formula	space group	case	theory	remark	result
CuAgZnGeS$_4$	I$\bar{4}$, tetragonal	-	r²SCAN	without LO-TO splitting	highest optical phonon frequency at Γ 366 cm-1
Al$_2$PBi	I$\bar{4}$2d, tetragonal	-1.5% uniaxial strain along [001]	PBEsol on HSE06 bands with spin–orbit coupling	doubtful	μ$_n$ (directional avg., T = 300 K) 550.2 cm²/Vs; electron mobility μ$_e$ in the loading direction at room temperature 182.9 cm²/Vs; average electron mobility perpendicular to the stress at room temperature 733.8 cm²/Vs; hole mobility μ$_h$ at room temperature (averaged over directions) 457.6 cm²/Vs; 300 K mobility of holes averaged over directions perpendicular to the stress 309.8 cm²/Vs
Pb5S2Se2Te	R3m	+2% uniaxial strain along [0001]	MACE-MPA-0 (machine-learned potential)	without LO-TO splitting	highest optical phonon frequency at Γ 236 cm-1
Cs2PbMnBr6	P-3m1	-	PBEsol+DMFT	-	calculated band gap 4.0 eV
LaY$_3$PSbBi$_2$	Pm, monoclinic	-	PBEsol	-	density of electronic states g(E) within roughly 0.4 eV on either side of the Fermi level 0.227 states/eV per atom; frequency of the highest optical mode at Γ in the computed cell 228.4 cm-1; E$_{mix}$ (ref. La$_4$PSbBi$_2$ and Y$_4$PSbBi$_2$, both P2/m) 3.947 meV/atom
Ba$_2$CN$_2$BrI	Cm, monoclinic	at 3 GPa	PBEsol	without LO-TO splitting	highest optical phonon frequency at Γ 2012 cm-1
Ba$_3$CaN$_2$O	P4/mmm, tetragonal	-	OFR2	-	density of electronic states g(E) within roughly 0.2 eV on either side of the Fermi level 0.703 states/eV per atom
Cu$_2$In$_2$STe$_3$	C2, monoclinic	-	mBEEF	doubtful: it includes the strain energy of another functional's geometry	formation energy per atom -0.4 eV/atom